{"formula": "wurtzite AlN", "sg": "P63mc", "case": "Sc on Al's site next to interstitial N, charge -3, Cs symmetry, atom: the defect's N, with 5 Al, 1 Sc and 3 N as neighbours", "xc": "r2SCAN", "on-site force constant (stiffest axis, with all other atoms held) [eV/Å²]": 30.6, "on-site force constant (middle axis, with all other atoms held) [eV/Å²]": 24.7, "on-site force constant (softest axis, with all other atoms held) [eV/Å²]": 19.5}